{"compound": "tetragonal Hf2PdAs4", "space_group": "#115", "system": "strained +1.5% in shear between [110] and [001]", "method": "DFT (r2SCAN)", "theoretical band gap [eV]": 0.0}
{"compound": "Ba4Ta2O9", "space_group": "P63/m", "system": "+2.4% uniaxial strain along [1-100], other dimensions held", "method": "hybrid DFT (HSE06)", "theoretical band gap [eV]": 5.5}
{"compound": "orthorhombic Ta2Se5", "space_group": "#59", "system": "-2% isotropic strain within the (001) plane", "method": "DD-r2SCANH", "theoretical band gap [eV]": 1.5}
{"compound": "LaInS2", "space_group": "R-3m", "system": "at 1 GPa", "method": "r2SCANh", "theoretical band gap [eV]": 2.2}
{"compound": "ZnInGaSe3Te", "space_group": "P1", "system": "P1 order with 50% unlike pairs", "method": "GW (G₀W₀@r2SCAN)", "theoretical band gap [eV]": 1.9}
{"compound": "tetragonal CaGa2S4", "space_group": "#87", "measured": "CaGa2S4 (orthorhombic, Fddd): band gap 4.2 eV", "method": "mBEEF", "theoretical band gap [eV]": 3.5}
{"compound": "monoclinic Ti6C3N2", "space_group": "#12", "method": "optPBE-vdW", "theoretical band gap [eV]": 0.0}
{"compound": "triclinic Zn4As3P5", "space_group": "#1", "method": "revM06", "theoretical band gap [eV]": 3.3}
{"compound": "AlB2N3", "space_group": "P-6m2", "method": "r2SCAN+rVV10", "theoretical band gap [eV]": 0.3}
{"compound": "monoclinic Mo2ReS4Se2", "space_group": "#8", "system": "+1.5% isotropic strain within the (001) plane", "method": "r2SCAN+D3(BJ)", "theoretical band gap [eV]": 0.0}
{"compound": "AlB3N2P2", "system": "two-dimensional structure", "method": "GLLB-SC", "theoretical band gap [eV]": 2.7}
{"compound": "orthorhombic Zr2N2O", "space_group": "#36", "system": "using the Ti2N2O cell parameters", "method": "hybrid DFT (HSE06)", "theoretical band gap [eV]": 1.8}
{"compound": "pyrite IrSe2", "measured": "IrSe2 (Pnma): optical gap 1.0 eV (298 K, approximate)", "method": "LDA (VWN)", "theoretical band gap [eV]": 0.0}
{"compound": "trigonal SnMo3Se3Te5", "space_group": "#156", "method": "optB88-vdW", "theoretical band gap [eV]": 0.0}
{"compound": "orthorhombic Ti3Sn", "system": "-4.5% (001) biaxial strain, out-of-plane dimension fixed", "method": "hybrid DFT (HSE06)", "theoretical band gap [eV]": 0.0}
{"compound": "monoclinic Bi2Si2O7", "space_group": "#12", "system": "+0.5% isotropic strain within the (001) plane", "method": "hybrid DFT (HSE06)", "theoretical band gap [eV]": 3.5}
{"compound": "triclinic Mg4TiSnO8", "space_group": "#2", "method": "DFT (r2SCAN)", "theoretical band gap [eV]": 3.1}
{"compound": "tetragonal ZrHf4Co", "space_group": "#123", "system": "+2.4% uniaxial deformation along [001], cell otherwise fixed", "method": "hybrid DFT (HSE06)", "theoretical band gap [eV]": 0.0}
{"compound": "Tl3PoF", "space_group": "Pm-3m", "method": "hybrid DFT (HSE06)", "remark": "doubtful: so small a gap may close between the k-points", "theoretical band gap [eV]": 0.1}
{"compound": "rhombohedral Rh2Li3", "space_group": "#166", "system": "pressure: 4 GPa", "method": "BEEF-vdW", "theoretical band gap [eV]": 0.0}
{"compound": "monoclinic Y4SnTe4", "space_group": "#12", "system": "+1.5% isotropic strain within the (100) plane", "method": "DFT (r2SCAN)", "theoretical band gap [eV]": 0.0}
{"compound": "orthorhombic V2MoO8", "space_group": "#35", "method": "hybrid DFT (HSE06)", "theoretical band gap [eV]": 2.1}
{"compound": "trigonal W2TaS2Se2Te2", "space_group": "#156", "method": "HSE06+D3(BJ)", "theoretical band gap [eV]": 0.0}
{"compound": "Al3Se4", "space_group": "R-3m", "method": "optB88-vdW", "theoretical band gap [eV]": 0.0}